We ran r2SCAN with HSE06 band edges on hydrogen in an interstitial position in Mg6ZrO8 [Fm-3m, no. 225] (remark: The perfect crystal gains by a distortion that a defect or a carrier set off in another calculation, so it is probably unstable at 0 K, and these numbers are for the undistorted form) and found that its 0–0 transition energy for hole capture starting from charge state 0 is 4.79 eV, its Franck–Condon shift for hole capture at charge 0 is 1.26 eV, its avg. phonon energy (h⁺ capture at q = 0) is 78 meV, its lower bound on the electron–phonon coupling strength (Huang–Rhys S) for hole capture at defect charge 0 is 16.1, its classical hole capture barrier from the configuration coordinate diagram (initial charge 0) is 2.48 eV and its PL band maximum ħω_max for radiative capture of a VBM hole in charge state 0 is 3.53 eV. We ran r²SCAN on a neutral boron monovacancy in Nb7B4C4 [Immm, no. 71] (4i site at (0, 0, 0.47), B-rich conditions) and found that its formation energy before geometry optimization is 2.10 eV and its change in net magnetisation is 0.0 μB. We ran r²SCAN on the (011) surface of CuTi(PO4)2 [P21/m] (ending in half a plane of O over Cu, half a plane of O and P) and found that its occupied surface-state level above the bulk VBM is 0.32 eV and its isotropic surface stress f (tensile positive) is -0.7 N/m. When fluorine replacing tellurium in Cu2ZnGeTe3S [Cm, no. 8] (Wyck. 2a, frac. coords. 0.61 0 0.2) is calculated with HSE06, the (+/-) transition level above the valence band is 0.34 eV and the (+/-) transition level below the conduction band is 0.15 eV. We ran r²SCAN on a disordered solid solution of Ag0.254Pt0.746 [Fm-3m, no. 225] and found that its mean nearest-neighbour Ag–Ag distance is 2.79 Å, its mean nearest-neighbor Ag–Pt bond distance is 2.83 Å and its mean nearest-neighbour Pt–Pt distance is 2.80 Å. We ran r2SCAN with HSE06 band edges on a lead interstitial in β-lead tellurite (remark: further charges may be stable) and found that its (-/2-) double acceptor level above the valence band is 3.40 eV and its (-/2-) double acceptor level below the conduction band is 0.42 eV. We ran HSE06 on the (110) surface plane of InS (indium monosulfide) [I4/mmm, no. 139] (top layer InS, then InS, from the bulk band edges) and found that its ionisation energy is 4.89 eV. When the (110) surface of C14H8AgN5 [C2/c] (ending in Ag over N, H and N, from the bulk band edges) is calculated with HSE06, the ionisation energy is 6.02 eV.